- SiO2 (space group I-42d, No. 122): r²SCAN+D3(BJ) lowest ω_opt(Γ) (< 0 if imaginary) 154.3 cm^-1
- yttrium aluminum nitride YAlN2 (space group R3m, No. 160): PBE lowest ω_opt(Γ) (< 0 if imaginary) 135.7 cm^-1, average electronic part of the relative permittivity 6.448, isotropically averaged refractive index n(λ → ∞) 2.539, signed birefringence (nε − nω) -0.188
- RuAl2 intermetallic (space group I4/mmm, No. 139), under an applied pressure of 20 GPa: PBE lowest ω_opt(Γ) (< 0 if imaginary) 299.6 cm^-1
- ordered CdS0.4Se0.2Te0.4 (space group R3m, No. 160): Stillinger-Weber (force field) lowest ω_opt(Γ) (< 0 if imaginary) 36.13 cm^-1
- K3HI2 (space group P4/mmm, No. 123): PBE+D3(BJ) lowest ω_opt(Γ) (< 0 if imaginary) -83.61 cm^-1
- ordered Mg0.75Zn0.25O (space group C2/m, No. 12), +1.5% equibiaxial strain in (001): rigid-ion Morse (force field) lowest ω_opt(Γ) (< 0 if imaginary) 152.8 cm^-1
- ordered Ge0.75Si0.25 (space group P3m1, No. 156): GFN1-xTB (tight binding) lowest ω_opt(Γ) (< 0 if imaginary) 42.53 cm^-1
- lanthanum yttrium aluminum oxide LaYAl2O6 (space group R32, No. 155), +1.2% uniaxial deformation along [11-20]: PBEsol (remark: doubtful: the cells may differ in a second way, such as a distortion that only some of them made, so their differences needn't come from the stated change) lowest ω_opt(Γ) (< 0 if imaginary) -91.72 cm^-1, average electronic part of the relative permittivity 4.516
- YZr3 intermetallic (space group Pm-3m, No. 221): PBE lowest ω_opt(Γ) (< 0 if imaginary) 95.80 cm^-1
- HgO (space group P3221): MACE-MPA-0+D3(BJ) (machine-learned potential) lowest ω_opt(Γ) (< 0 if imaginary) 43.15 cm^-1
- MoNi (space group P4/mmm), +1.6% biaxial strain in the (001) plane: r2SCAN lowest ω_opt(Γ) (< 0 if imaginary) 178.8 cm^-1
- yttrium palladium oxide Y2PdO4 (space group I4/mmm, No. 139): MACE-MPA-0 (machine-learned potential) lowest ω_opt(Γ) (< 0 if imaginary) -119.2 cm^-1
- GeSi4C (space group P3m1): GFN1-xTB (tight binding) lowest ω_opt(Γ) (< 0 if imaginary) 74.53 cm^-1
- NbWTe4, sheet, -1.5% biaxial strain in its plane: PET-OMAD-S (machine-learned potential) lowest ω_opt(Γ) (< 0 if imaginary) 67.73 cm^-1
- Na2Mn2AsBi (space group P4mm, No. 99): MACE-MPA-0 (machine-learned potential) lowest ω_opt(Γ) (< 0 if imaginary) 68.89 cm^-1
- NiIn3 intermetallic (space group Pm-3m, No. 221): PET-OMat-S (machine-learned potential) lowest ω_opt(Γ) (< 0 if imaginary) -57.39 cm^-1
- BiTaO4 (space group Cmmm): SevenNet-l3i5 (machine-learned potential) lowest ω_opt(Γ) (< 0 if imaginary) -79.78 cm^-1
- Sb2Se2Te (space group R-3m): PBE+D3(BJ) lowest ω_opt(Γ) (< 0 if imaginary) 58.11 cm^-1
- CaHBr (space group P4/nmm): SevenNet-l3i5+D3(BJ) (machine-learned potential) lowest ω_opt(Γ) (< 0 if imaginary) 80.71 cm^-1
- Al3P2As (space group P3m1, No. 156), uniaxially strained by +1.5% along [0001], zero transverse strain: PBEsol lowest ω_opt(Γ) (< 0 if imaginary) 76.13 cm^-1
- LiAgB2H8 (space group P3m1, No. 156): PET-MAD-S 1.6 (machine-learned potential) lowest ω_opt(Γ) (< 0 if imaginary) -411.3 cm^-1
- lithium bromide LiBr (space group I4/mmm, No. 139), constrained to the LiCl lattice: rev-vdW-DF2 lowest ω_opt(Γ) (< 0 if imaginary) 65.04 cm^-1
- 1T-HfSe2 (space group P-3m1, No. 164), +1% equibiaxial strain in (0001): MACE-MPA-0+D3(BJ) (machine-learned potential) lowest ω_opt(Γ) (< 0 if imaginary) 117.4 cm^-1
- PtTe2 (space group P-3m1), +3% uniaxial strain along [0001]: r²SCAN+D3(BJ) lowest ω_opt(Γ) (< 0 if imaginary) 108.8 cm^-1